First-principles data

Ruddlesden-Popper Ca2ZrO4, stress-free | r2SCAN+rVV10 (remark: not checked against measurements) | energy relative to 1 perovskite CaZrO3 + 1 rock-salt CaO 302.7 meV per formula unit